First-principles data

GGA-PBE run on Ba2Al4AsP3 (space group P21), -1.5% uniaxial strain along [100], other dimensions held finished: harmonic average of the effective mass of holes over crystal directions = 0.780 m_e, ΔE vs. the undeformed cell = 1.649 meV/atom, longitudinal stress in uniaxial tension (+) or compression (−) = -1.371 GPa